| formula | symmetry | case | functional | remark | result |
|---|---|---|---|---|---|
| trigonal NaKGe₂As₂(112̄0) surface | P3m1, trigonal | 5.7-Å-thick slab | TASK | - | ionisation energy 3.19 eV |
| LaTaN2O | Pmc21 | C substituting for N (4-fold site), 1 in 16 | evGW0@r2SCAN | - | computed ε(lowest unoccupied) − ε(highest occupied) 0.747 eV |
| monoclinic Ti₃C₂O(010) surface | C2/m, monoclinic | 13.6-Å-thick slab | HSE06 | doubtful: it includes the strain energy of another functional's geometry | specific surface energy 2.58 J m⁻² |
| tetragonal CuAu₈(001) surface | I4/mmm, tetragonal | 5.9-Å-thick slab | MACE-MPA-0 (machine-learned potential) | - | specific surface energy 0.90 J m⁻² |